Calculated properties

[HSE06 + transition-state theory with r2SCAN prefactors] single H atom trapped in an O vacancy in low-density amorphous InGaZnO4 (4.75 g cm⁻³), mean over sites (remark: a learned potential made the glass; not checked against measurements): log10 of the hop rate (s⁻¹) for the lowest-barrier H jump between metal atoms, charge state +1, 100 °C = -7.2, log10 of the hop rate (s⁻¹) for the lowest-barrier H jump between metal atoms, charge state +1, 250 °C = -1.1, log10 of the hop rate (s⁻¹) for the lowest-barrier H jump between metal atoms, charge state +1, 400 °C = 2.2
[PBE0-D3(BJ)] gaseous TeH(iBu): d(Te-H), centre to ligand = 1.658 angstrom, d(Te-C), centre to ligand = 2.161 angstrom, partial charge on the central Te from IAO population analysis = 0.12 e, Bader charge of the central Te atom = 0.39 e
[optB88-vdW//r2SCAN+rVV10] bare Ru(0001) surface, inhibitor layer of 1-hexyne (bound by BuCCH → C6H9* + ½ H2), 1.57 nm² cell (remark: r2SCAN+rVV10 missed its lab check on layers' densities and losses): differential adsorption reaction energy per molecule, 0 → 0.6 molecules/nm² (negative = exothermic) = -2.74 eV, differential adsorption reaction energy per molecule, 0.6 → 1.3 molecules/nm² (negative = exothermic) = -2.73 eV, differential adsorption reaction energy per molecule, 1.3 → 1.9 molecules/nm² (negative = exothermic) = -2.77 eV, differential adsorption reaction energy per molecule, 1.9 → 2.5 molecules/nm² (negative = exothermic) = -2.71 eV, differential adsorption reaction energy per molecule, 2.5 → 3.8 molecules/nm² (negative = exothermic) = -2.23 eV, differential adsorption reaction energy per molecule, 3.8 → 4.4 molecules/nm² (negative = exothermic) = -2.54 eV
[r2SCAN+rVV10] 2H-phase WS2 (P63/mmc) with 3.12% Ta-for-W substitution (dopant concentration 5.7×10²⁰ cm⁻³), bulk layered crystal, periodic array of neutral dopants, at the undoped r2SCAN+rVV10 lattice (remark: not checked against measurements): direction-averaged linear strain of the lattice at zero stress = -0.067 %, lattice strain parallel to c on releasing the cell constraint = -0.677 %, lattice strain ε_⊥c for an unconstrained cell = 0.238 %, lattice strain Δa/a_0 normalised by the number of dopant atoms per unit volume = -1.16 Å³, calculated strain-induced band-gap shift (dopant lattice strain only) = -0.038 eV
[HSE06 + Boltzmann transport with a constant mean free path] LuPt2Si2 (I4/mmm), r2SCAN structure (remark: the same calculation in r2SCAN missed its lab check): effective carrier density derived from the magnitude of the averaged Hall coefficient at 295 K = 4.03 ×10²² cm⁻³, ratio of Hall mobility to mean free path (in nm) at 295 K = 1.37 cm2/V·s
[r2SCAN+rVV10] bare TiN(100), bis(ethylcyclopentadienyl)ruthenium adsorbed on a full inhibitor layer of ethanol (bound by EtOH → C2H5O* + ½ H2; 6.7 per nm²), 1.78 nm² cell: d_min(H_molecule–H_inhibitor) = 2.23 angstrom, Ru height of the precursor above the pristine layer's top heavy atom = 3.7 angstrom, net Bader charge of the adsorbed molecule = 0.00 e
[PBEsol on rescaled r2SCAN geometries] hexagonal MoP (#187), free-standing 1.12 nm thick (10-10) film, 8 atomic layers, unlike faces with the top one P-terminated, with 9.7 N atoms/nm² adsorbed in an ordered layer on the top face (remark: not checked against measurements): adsorption energy per N atom relative to ½ N2 (negative = bound, no ZPE) = 0.78 eV
[harmonic transition-state theory on optB88-vdW//rev-vdW-DF2] reaction Ti(CH3)* + H* → Ti* + CH4* on Si-terminated TiSi(210) (axes b < c < a) (remark: the same calculation in rev-vdW-DF2 missed its lab check on barriers; the saddle is only one stage's, and another may be higher; DFT didn't follow the whole path): log10 of the forward rate constant in s⁻¹ at 200 °C, per site at unit coverages = 7.8, log10 of the forward rate constant in s⁻¹ at 300 °C, per site at unit coverages = 8.8, log10 of the forward rate constant in s⁻¹ at 400 °C, per site at unit coverages = 9.6, common logarithm of the rate constant of the back reaction in s⁻¹ per site, at 300 °C and unit coverages = 10.8
[HSE06-D3//r2SCAN+rVV10] HfCl4 adsorbed on α-cristobalite SiO2(101) with 4.9 F per nm², coverage 0.61 per nm², intact (remark: not checked against measurements): E_ad (negative values indicate attraction to the surface) = -0.50 eV
[ωB97M-V//ωB97X-D3(BJ)] dissociation of gaseous SnH2(NH3) into SnH2 and NH3 (remark: not checked against measurements): bond dissociation energy D_0 = 0.80 eV
[HSE06 (partly with r2SCAN force constants) + T-matrix and Boltzmann transport] zincblende GaP (#216), C_Ga, charge +1, no free-carrier scattering, 1e20 defects/cm³ (remark: the same calculation in r2SCAN missed its lab check on dopants that give free carriers; the defect's scattering is probably a little low): κ_lat at 300 K with the defect modeled as a pure force-constant perturbation = 72.3 W/mK
[r2SCAN-D4//ωB97X-D3(BJ)] loss of O⁻ from FeO(OH)2 on gas-phase electron attachment to leave neutral Fe(OH)2 (remark: not checked against measurements; the double hybrid and the other functionals disagree): thermochemical threshold E_th(0 K) = 2.39 eV
[r2SCAN+rVV10] a shorted capacitor of polar (Pca21) Hf0.5Zr0.5O2 (001) between Si-ended CoSi2(001) electrodes, 6 cation planes thick, ordered alloy, fluorite-type CoSi2 strained to fit the film, abrupt single-domain model, polarization counted from cubic fluorite, planes counted from the interface that the polarization points away from (remark: not checked against measurements; the electrode is strained by up to 5.1%): polar cation–anion off-centring along the film normal in cation layer 2 = 0.29 angstrom, polar cation–anion off-centring along the film normal in cation layer 3 = 0.29 angstrom, polar cation–anion off-centring along the film normal in cation layer 4 = 0.30 angstrom, polar cation–anion off-centring along the film normal in cation layer 5 = 0.28 angstrom
[r2SCAN+rVV10] Pca2_1 Hf0.5Zr0.5O2 (001) slab in vacuum (6 cation layers), polar axis c, Hf and Zr in alternate planes, with 1 × (O replaced by 2 Cl) on each face per 26 Å² cell, faces named by its polarization as cut (remark: not checked against measurements): E(parent bulk) − E(monoclinic P21/c bulk) = 39.3 meV per cation
[r2SCAN molecular dynamics] chlorinated monoclinic HfO2(-111), with 2.3 terminal Cl and 6.9 bridging Cl per nm², one impact of a neutral 25 eV Ar atom, incident along the normal, on a line that passes 0.48 Å from Cl 1.1 Å above the top and 1.72 Å from Hf 0.6 Å below the top, slab at 0 K (remark: not checked against measurements; one trajectory, not a mean): outgoing kinetic energy of the scattered argon projectile = 1.69 eV, E_f/E_i of the scattered Ar = 6.8 %, exit angle of the scattered Ar from the surface normal = 11 °, angular deflection of the scattered argon from its initial direction = 169 °
[scalar-relativistic Hartree-Fock] isolated Cl⁰–Au⁰ atom pair, lowest electronic state found, relative to the separate atoms (remark: not checked against measurements): interaction energy ΔE_int at 1.3 Å = 37.07 eV, interaction energy ΔE_int at 1.4 Å = 23.41 eV, interaction energy ΔE_int at 1.5 Å = 14.32 eV, interaction energy ΔE_int at 1.6 Å = 8.275 eV, interaction energy ΔE_int at 1.8 Å = 1.730 eV, interaction energy ΔE_int at 2 Å = -0.858 eV